Computed values

Crystal, Symmetry, Functional, Remark, Total-energy difference E − E_Ama2 [meV/atom]
orthorhombic WMo, #65, DFT (LDA), doubtful: it includes the strain energy of another functional's geometry, -100.1